First-principles data

r²SCAN predicts that Al2H3P3O12 (P1) has a calculated density of 2.17 g cm⁻³ and an atomization energy per atom of 5.27 eV atom⁻¹.

GGA-PBE predicts that BN (P6_3/mmc) has a calculated density of 1.76 g cm⁻³, an energy relative to competing phases of -1139 meV/atom and an atomization energy per atom of 7.02 eV atom⁻¹. Experiment gives BN (phase not stated) a cohesive energy of 1299 kJ/mol, or 6.732 eV per atom (heats of formation). Experiment gives BN (zincblende, F-43m) a density of 3.49 g/cm³ (ceramic, sintered compact).

r²SCAN predicts that ZrOs2Si2 (I4/mmm) has a calculated density of 11.13 g cm⁻³, an energy relative to competing phases of 39 meV/atom, an atomization energy per atom of 6.91 eV atom⁻¹ and a DOS at the Fermi level of 0.36 per eV per atom.

r2SCAN+rVV10 gives RhTeI (R3m) a calculated density of 7.11 g cm⁻³, an energy relative to competing phases of 22 meV/atom and an atomization energy per atom of 3.66 eV atom⁻¹.

r2SCAN+D4 gives Si4N2H7Br7 (P1) (non-spin-polarized) a calculated density of 2.57 g cm⁻³.

optB86b-vdW gives MgCO3 (R32) a calculated density of 2.86 g cm⁻³. In experiments on MgCO3 (magnesite, R-3c), the density is 3 g/cm³ (specific gravity).

r2SCAN+U predicts that FeLi3F6 (C2) has a calculated density of 2.98 g cm⁻³.

r2SCAN+rVV10 gives CrKCl3 (P2_1/c) a calculated density of 2.75 g cm⁻³, an energy relative to competing phases of -16 meV/atom and an atomization energy per atom of 3.55 eV atom⁻¹.

r2SCAN+rVV10 predicts that Eu3AsCl3 (Pm-3m) has a calculated density of 5.13 g cm⁻³, an energy relative to competing phases of 17 meV/atom, an atomization energy per atom of 4.36 eV atom⁻¹ and a DOS at the Fermi level of 0.10 per eV per atom.

r2SCAN+U gives CaMnO3 (Pm-3m) a calculated density of 4.58 g cm⁻³ and an energy relative to competing phases of 66 meV/atom.

r²SCAN predicts that AlSbO4 (Cmmm) has a calculated density of 5.77 g cm⁻³, an energy relative to competing phases of 7 meV/atom and an atomization energy per atom of 5.22 eV atom⁻¹.

r2SCAN+U gives VMnTl2Cl6 (R-3) a calculated density of 4.83 g cm⁻³ and an energy relative to competing phases of 21 meV/atom.

GGA-PBE gives PbI2 (R-3m) a calculated density of 5.15 g cm⁻³, an energy relative to competing phases of -674 meV/atom and an atomization energy per atom of 2.53 eV atom⁻¹. Experimentally, PbI2 (C6 type, P-3m1) has a density of 6.06 g/cm³. Experimentally, PbI2 (P-3m1) has a cohesive energy of 1.97 eV per atom.

r²SCAN gives Sn11Pd4Li3 (Amm2) a calculated density of 7.72 g cm⁻³, an energy relative to competing phases of 29 meV/atom, an atomization energy per atom of 3.49 eV atom⁻¹ and a DOS at the Fermi level of 0.30 per eV per atom.

r²SCAN predicts that HfGeF8 (C2/c) has a calculated density of 4.88 g cm⁻³, an energy relative to competing phases of 28 meV/atom and an atomization energy per atom of 5.00 eV atom⁻¹.

r²SCAN gives Ag2BaSiS4 (I222) a calculated density of 4.56 g cm⁻³, an energy relative to competing phases of -30 meV/atom and an atomization energy per atom of 4.09 eV atom⁻¹.